PET-OMat-S (machine-learned potential) run on In2AlSb3 (P3m1), Pb substituting for Al, 1 in 4 finished: substitution energy E_sub = 0.58 eV
MACE-MPA-0 (machine-learned potential) run on orthorhombic Al4Cu2CoIr (No. 35), iron atom occupying a cobalt lattice site (FeCo), site fraction 1/4 finished: substitution energy E_sub = 0.49 eV
r2SCAN+rVV10 run on rhombohedral Al4Ga3P7 (No. 160), cadmium atom occupying a gallium lattice site (CdGa) (site 3 of 3), site fraction 1/9 (remark: doubtful: it includes the strain energy of another functional's geometry) finished: substitution energy E_sub = 1.74 eV
r²SCAN run on trigonal GaIn2AsSb2 (No. 156), selenium atom occupying an antimony lattice site (SeSb) (next to 1 Ga and 3 In), site fraction 1/8 (remark: doubtful) finished: substitution energy E_sub = -0.47 eV
DFT-LDA run on rhombohedral GaInSSe (No. 160), lead atom occupying an indium lattice site (PbIn), site fraction 1/7 (remark: doubtful: it includes the strain energy of another functional's geometry) finished: substitution energy E_sub = 1.48 eV
DFT-LDA run on tetragonal PdK2Cl4 (No. 123), strontium atom occupying a potassium lattice site (SrK), site fraction 1/8 (remark: doubtful: it includes the strain energy of another functional's geometry) finished: substitution energy E_sub = -1.87 eV
r2SCAN+rVV10 run on hexagonal MoNb2TiN4 (No. 187), antimony atom occupying a molybdenum lattice site (SbMo), site fraction 1/4 (remark: doubtful: it includes the strain energy of another functional's geometry) finished: substitution energy E_sub = 5.35 eV
r2SCAN+rVV10 run on hexagonal MoTaO4 (No. 187), gallium atom occupying a molybdenum lattice site (GaMo), site fraction 1/4 (remark: doubtful: it includes the strain energy of another functional's geometry) finished: substitution energy E_sub = 4.10 eV
MACE-MPA-0 (machine-learned potential) run on Mg4GeSiO8 (Ima2), Na substituting for Mg (site 1 of 4), 1 in 8 finished: substitution energy E_sub = 3.53 eV
GGA-PBE run on 2H-SiC (No. 186), aluminum atom occupying a silicon lattice site (AlSi), site fraction 1/18 finished: substitution energy E_sub = 1.56 eV
r2SCAN+SOC run on orthorhombic W3GeSi5 (No. 42), vanadium atom occupying a tungsten lattice site (next to 1 Ge and 9 Si), site fraction 1/9 (remark: doubtful: it includes the strain energy of another functional's geometry) finished: substitution energy E_sub = -0.47 eV
r2SCAN+rVV10 run on hexagonal WC (P-6m2), F substituting for C, 1 in 18 finished: substitution energy E_sub = 1.08 eV
DFT-LDA run on trigonal ZnSnSeTe (No. 156), aluminum atom occupying a tin lattice site (AlSn) (3-fold site), site fraction 1/8 (remark: doubtful: it includes the strain energy of another functional's geometry) finished: substitution energy E_sub = -0.16 eV
DFT-LDA run on monoclinic Sn4Si4C5Ge3 (No. 6), boron atom occupying a carbon lattice site (BC) (next to 2 Si and 2 Sn), site fraction 1/10 (remark: doubtful: it includes the strain energy of another functional's geometry) finished: substitution energy E_sub = -1.26 eV
GGA-PBE run on trigonal Cs3Sb2Br9 (P-3m1), Pb substituting for Sb, 1 in 4 finished: substitution energy E_sub = 0.17 eV
r2SCAN+rVV10 run on tetragonal Co3Ru2Si5 (No. 123), nickel atom occupying a cobalt lattice site (NiCo) (14-fold site), site fraction 1/12 (remark: doubtful: it includes the strain energy of another functional's geometry) finished: substitution energy E_sub = 0.07 eV
revTPSS run on SnOS (P213), Sc substituting for Sn, 1 in 8 (remark: doubtful: it includes the strain energy of another functional's geometry) finished: substitution energy E_sub = -3.31 eV
GGA-PBE run on AgTlSe (Pnma), As substituting for Se, 1 in 8 finished: substitution energy E_sub = 1.32 eV
GGA-PBE run on clinocervantite (SbO2), germanium atom occupying an antimony lattice site (GeSb) (4-fold site), site fraction 1/12 (remark: doubtful: it includes the strain energy of another functional's geometry) finished: substitution energy E_sub = 0.75 eV
SevenNet-0 (machine-learned potential) run on HfTi4N5 (C2/m), O substituting for N (next to 2 Hf and 4 Ti), 1 in 15 finished: substitution energy E_sub = -1.48 eV
r2SCAN+rVV10 run on triclinic Sn2Hf2Se3S5 (No. 1), arsenic atom occupying a sulfur lattice site (AsS) (site 1 of 5), site fraction 1/10 (remark: doubtful: it includes the strain energy of another functional's geometry) finished: substitution energy E_sub = 2.99 eV
PET-MAD-S 1.6 (machine-learned potential) run on chalcostibite CuSbS2 (No. 62), tin atom occupying an antimony lattice site (SnSb), site fraction 1/8 finished: substitution energy E_sub = -0.33 eV
AM05 run on rhombohedral Hf2CN (No. 166), tungsten atom occupying a hafnium lattice site (WHf), site fraction 1/14 (remark: doubtful: it includes the strain energy of another functional's geometry) finished: substitution energy E_sub = 2.82 eV
PET-MAD-S 1.6 (machine-learned potential) run on CdInAlO4 (Imma), Ga substituting for Cd, 1 in 4 finished: substitution energy E_sub = -0.47 eV
SevenNet-l3i5+D3(BJ) (machine-learned potential) run on cubic Be4TeO7 (No. 216), boron atom occupying a beryllium lattice site (BBe), site fraction 1/16 finished: substitution energy E_sub = 0.21 eV
GGA-PBEsol run on tetragonal Cu2O (No. 134), nitrogen atom occupying an oxygen lattice site (NO), +0.8% (001) epitaxial strain, dopant fraction 1/8 finished: substitution energy E_sub = 2.35 eV
SevenNet-l3i5+D3(BJ) (machine-learned potential) run on inverse perovskite PbCa3O, chlorine atom occupying an oxygen lattice site (ClO), site fraction 1/7 finished: substitution energy E_sub = 2.99 eV
GGA-PBE run on defect chalcopyrite Al2CdTe4, gold atom occupying a cadmium lattice site (AuCd), site fraction 1/5 finished: substitution energy E_sub = 1.41 eV
GGA-PBEsol run on triclinic AlGa3P2As2 (No. 1), lead atom occupying an aluminum lattice site (PbAl), site fraction 1/4 (remark: doubtful: it includes the strain energy of another functional's geometry) finished: substitution energy E_sub = 2.39 eV
GGA-PBEsol run on monoclinic Zn2MgO3 (No. 8), copper atom occupying a magnesium lattice site (CuMg) (site 1 of 2), site fraction 1/6 finished: substitution energy E_sub = 5.10 eV
revPBE run on orthorhombic WVN2 (No. 25), titanium atom occupying a vanadium lattice site (Ti_V), site fraction 1/8 (remark: doubtful: it includes the strain energy of another functional's geometry) finished: substitution energy E_sub = -1.30 eV
GGA-PBE run on trigonal NiPtCo (No. 156), aluminum atom occupying a platinum lattice site (AlPt), site fraction 1/9 (remark: doubtful) finished: substitution energy E_sub = -1.55 eV